Pd$_8$Nb$_2$Ti (space group C2/m, #12) by DFT-r2SCAN → position of the reflectivity dip 480 nm, R at the reflectance dip 56 %
Cs3La2TbTe6 (space group C2/m) by DFT-HSE06 (remark: 4f levels left out) → computed energy gap 2.10 eV
Ag3Sc3TiSe8 (space group R-3m) by DFT-r2SCAN → minimum Ti–Se interatomic distance 2.61 Å, minimum Sc–Se interatomic distance 2.71 Å, minimum Ag–Se interatomic distance 2.86 Å
PaLaN$_2$Se (space group I4mm, #107) by DFT-r2SCAN → volume 19.6 Å³ per atom
La12Co6Sn (space group Im-3) by DFT-r2SCAN → DOS at the Fermi level (SOC included) 0.64 per eV per atom
C$_{16}$H$_{20}$MnN$_6$O$_8$ (space group P$\bar{1}$, #2) by DFT-HSE06 → computed E$_g$^dir 2.84 eV
C$_{11}$H$_{16}$O$_8$ (space group P2$_1$, #4) by DFT-HSE06 → computed E$_g$^dir 4.20 eV, computed E$_g$ (with SOC) 4.20 eV
Rb2YGaBr6 (space group P21/c) by r2SCAN+rVV10 → volume 35.0 Å³ per atom
ZnMg$_2$Ba (space group R3m, #160) by DFT-r2SCAN → R(450 nm) 58 %, R(550 nm) 51 %, R(633 nm) 49 %, R(650 nm) 51 %
NiZrSb (space group Pnma, #62) by DFT-r2SCAN → DOS(E$_F$) 0.48 per eV per atom
Pd$_3$Ca$_7$ (space group P6$_3$mc, #186) by DFT-r2SCAN → V$_{zz}$ at the Pd nucleus 4.17 ×10²¹ V/m², quadrupole asymmetry parameter for palladium 0.13, Pd NQCC (absolute value) 66.5 MHz, highest nuclear quadrupole resonance frequency of palladium 19.9 MHz
Mg3Ag6Ga2 (space group C2/m) by DFT-r2SCAN → electron occupation of the 4d subshell per silver atom 9.8, barycentre of the filled part of the Ag 4d band referenced to the Fermi energy -5.23 eV, electron occupation of the 4s subshell per gallium atom 1.5, barycentre of the filled part of the Ga 4s band referenced to the Fermi energy -6.42 eV, electron occupation of the 4p subshell per gallium atom 3.0, barycentre of the filled part of the Ga 4p band referenced to the Fermi energy -2.93 eV